Simulation summary

r²SCAN+U predicts that chromium(II) chloride(110) surface in No. 58 (outermost layer Cl, subsurface Cl and 2 Cr, from the bulk band edges) has an electron affinity (EA) of 4.44 eV.
DD-RSH-CAM predicts that a Nb-for-Si substitution (Nb_Si) in α-silicon nitride in No. 159 (site 6c at 0.08 0.51 0) has a (+/0) thermodynamic transition level above the valence band edge of 3.29 eV, a (+/0) thermodynamic transition level below the conduction band edge of 4.01 eV, a (0/−) thermodynamic transition level above the valence band edge of 4.48 eV, a (0/−) thermodynamic transition level below the conduction band edge of 2.81 eV, a (−/3−) thermodynamic transition level above the valence band edge of 6.39 eV and a (−/3−) thermodynamic transition level below the conduction band edge of 0.90 eV.
HSE06 hybrid DFT predicts that an O–Cl defect pair (O_i–Cl_C) in 4H-silicon carbide (remark: shallow levels aren't counted) has an upper limit of the stable charge-state range of 3 e and a lowest stable net charge of -1 e.
HSE06 hybrid DFT gives Bi2O6Te(001) surface in No. 64 (outermost layer half a plane of Bi2Te, subsurface O, from the bulk band edges) an electron affinity (EA) of 3.15 eV.
r²SCAN+rVV10 predicts that Ba2GeS4(101) surface in No. 62 (outermost layer 2 S, subsurface Ba, S and Ge) has a perpendicular relaxation of the outermost sulfur atoms away from the slab's central plane of -0.02 Å.
HSE06 hybrid DFT gives a Se-for-Br substitution (Se_Br) in Br4Li2Mg in No. 65 (site 4j at 0 0.26 0.5) a (3+/+) thermodynamic transition level above the valence band edge of 0.81 eV, a (3+/+) thermodynamic transition level below the conduction band edge of 4.99 eV, a (+/0) thermodynamic transition level above the valence band edge of 1.56 eV, a (+/0) thermodynamic transition level below the conduction band edge of 4.24 eV, a (0/−) thermodynamic transition level above the valence band edge of 1.92 eV and a (0/−) thermodynamic transition level below the conduction band edge of 3.89 eV.
r2SCAN meta-GGA predicts that CdSSe4Zn4(100) surface in No. 44 (outermost layer CdSSe4Zn4, subsurface CdSSe4Zn4) has a perpendicular relaxation of the outermost cadmium atoms away from the slab's central plane of -0.42 Å, a perpendicular relaxation of the outermost zinc atoms away from the slab's central plane of -0.49 Å, a perpendicular relaxation of the outermost selenium atoms away from the slab's central plane of 0.15 Å and a perpendicular relaxation of the outermost sulfur atoms away from the slab's central plane of 0.19 Å.
PBE0 predicts that a Ca-for-Y substitution (Ca_Y) in cubic yttrium oxide in No. 206 has a (0/−) thermodynamic transition level above the valence band edge of 0.98 eV.
r2SCAN meta-GGA predicts that Ga6O14Sr5 in No. 14 has an energy above the convex hull of 4 meV/atom, an energy of cohesion of 5.19 eV/atom and a mass density of 4.93 g/cm^3.
r²SCAN with HSE06 band edges gives a Si-site vacancy (V_Si) in β-K2SO4-type barium orthosilicate (remark: further charges may be stable) a N_unpaired (q = +3) of 1, a N_unpaired (q = +2) of 0.00, a N_unpaired (q = +1) of 1, a N_unpaired (q = 0) of 0.00, a N_unpaired (q = -2) of 0.00 and a N_unpaired (q = -3) of 1.
r²SCAN with HSE06 band edges gives a Mo-for-Ga substitution (Mo_Ga) in β-gallium oxide in No. 12 (site 4i at 0.09 0 0.29) (remark: further charges may be stable) an E_ZPL (electron capture, initial charge +3) of 2.42 eV, a Franck–Condon shift for electron capture at charge +3 of 1.02 eV, a ⟨ħω⟩ (e⁻ capture, initial q = +3) of 83 meV, a classical electron capture barrier for charge state +3 of 0.48 eV, a peak emission energy E_em for electron capture at charge +3 (if radiative) of 1.40 eV and an emission bandwidth at room temperature for electron capture by a center of charge +3 of 0.71 eV.
r²SCAN+rVV10 with HSE06 band edges gives a Te interstitial (Te_i) in BiScTe3 in No. 160 (in the growth that favours it most) (remark: further charges may be stable) a formation energy for E_F in the middle of the band gap of 2.09 eV.
r2SCAN meta-GGA gives the (10-11) surface of Sr6YSc(BO3)6 in R-3 (ending in half a plane of ScO2 over O, from the bulk band edges) an E_vac − E_VBM of 6.90 eV.
r2SCAN meta-GGA gives dicobalt phosphide(100) surface in No. 62 (outermost layer Co, subsurface Co, P, P, Co, Co and Co) an E_vac − E_F of 4.17 eV.
r²SCAN+rVV10 gives C14H13AgBF4N5(001) surface in No. 2 (outermost layer H (out of CH), subsurface H (out of AgH), Ag (out of AgH), C (out of CH) and C, from the bulk band edges) an electron affinity (EA) of 2.97 eV.
HSE06 hybrid DFT predicts that thallium bismuth telluride(10-11) surface in No. 166 (outermost layer half a plane of Tl, subsurface Te, from the bulk band edges) has an E_vac − E_VBM of 4.67 eV.